DFT results

1. the gas-phase reaction SnCl3(O2CH) → SnCl3 + O2CH: PBE0-D3(BJ) shortest Sn-O bond length to the leaving ligand in the reactant 2.105 angstrom, longest Sn-O bond length to the leaving ligand in the reactant 2.305 angstrom, total Wiberg-Mayer bond order to the leaving ligand 0.71, net Bader charge on the leaving group in the reactant -0.61 e, electronic dissociation energy to frozen fragments 360 kJ mol⁻¹